DFT results

## SnF4(001), reaction Sn* + 4 F* + 3 H2(g) → Sn vacancy + SnH3F(g) + 3 HF(g) at a top Sn atom (originally bonded to 6 F), 1.65 nm² cell
HSE06-D3(BJ)//r²SCAN+rVV10 results
remark: r2SCAN+rVV10 missed its lab check on which materials etch
overall energy of reaction per atom etched: 4.56 eV

## bulk solid CuCl [F-43m], etch reaction CuCl(s) + 2 N2H4(g) → CuCl(N2H4)2(g)
RPBE//r²SCAN+rVV10 results
remark: only r2SCAN+rVV10 has a lab check's verdict
overall energy of reaction per atom etched: -0.42 eV

## (10-14) surface of NiCl₂ with one extra NiCl₂ unit, reaction Ni* + 2 Cl* + NMe3(g) → NiCl2(NMe3)(g) at the added Ni atom (originally bonded to 4 Cl), 1.44 nm² cell
RPBE//r²SCAN+rVV10 results
remark: not checked against measurements; its electronic state is in doubt
overall energy of reaction per atom etched: -0.54 eV

## fluorinated monoclinic HfO2(-111), with 18.3 F per nm², reaction Hf* + 4 F* + 4 CH3COOH(g) → Hf vacancy + Hf(CH3COO)4(g) + 4 HF(g) at a top Hf atom (originally bonded to 6 F; already out on the surface, 6.3 Å from its lattice site), in a rebuilt form of the surface, 1.31 nm² cell
HSE06-D3(BJ)//r²SCAN+rVV10 results
remark: r2SCAN+rVV10 missed its lab check on which materials etch; the surface has many rebuilt forms, and lower ones may exist; the surface is metastable, as it has a lower form
overall energy of reaction per atom etched: 2.82 eV